Crystal  Symmetry  Method  Remark  A$_{FS}$ (sum of spin-up and spin-down) [Å⁻²]  ⟨v$_F$⟩ [×10⁵ m/s]  Density of states at the Fermi level [states/(eV atom)]
CsCl-type LiAg  -  HSE06  not checked against measurements  31.9  13.0  0.254
cubic MgAg$_2$In  Fm-3m  RPBE  not checked against measurements; the lattice has imaginary phonons at 295 K in one or more functionals  24.3  13.7  0.225
orthorhombic CuS$_2$  Pnnm  GGA-PBEsol  not checked against measurements  25.7  6.22  0.417
ZrCo3B2  P6/mmm  TASK  not checked against measurements; the lattice has imaginary phonons at 295 K in one or more functionals  26.9  5.03  0.451